Computed values

Crystal	Symmetry	Functional	Result
MnSi2O6	P42/mnm, no. 136	Meep, on r2SCAN+U with the gap of HSE06	wire-grid polarizer extinction ratio at 193 nm 33.1 dB; TM transmittance of the wire-grid polarizer at 193 nm 27 %
Mg3SeS2	C2/c	r2SCAN	net spin moment 0.00 Bohr magnetons per atom